First-principles data

MgCd2SnO4 [Amm2] (+2% uniaxial strain along [010], other dimensions held) was studied in PBE+D3(BJ), where its electron band mass equals 0.39 m_e. Within DFT (r2SCAN), YSc2GaN4 (yttrium scandium gallium nitride) [R-3m, No. 166] is found to have a bulk modulus B of 200 GPa. CsGeI2Br [Pmmm, No. 47] (under biaxial strain of -1.6% in the (001) plane) was studied in DFT-PBEsol, where its calculated lowest direct band-gap energy E_dir equals 1.643 eV. double perovskite LiSr2ReO6 [Fm-3m, No. 225] was studied in HSE06@PBE, where its calculated band-gap energy equals 3.40 eV.